| Compound | System | Method | Result |
|---|---|---|---|
| gaseous NiMe2(tmeda) | name: dimethyl(tetramethylethylenediamine)nickel | ωB97X-D3(BJ) | net atomic charge of nickel in the Hirshfeld scheme 0.01 e; Hirshfeld fragment charge per coordinated methyl group -0.23 e; Hirshfeld charge on the tetramethylethylenediamine ligand 0.44 e |
| gaseous NiMe2(cod) | name: (1,5-cyclooctadiene)dimethylnickel | ωB97X-D3(BJ) | net atomic charge of nickel in the Hirshfeld scheme 0.08 e; Hirshfeld fragment charge per coordinated methyl group -0.16 e; Hirshfeld charge on the 1,5-COD ligand 0.25 e |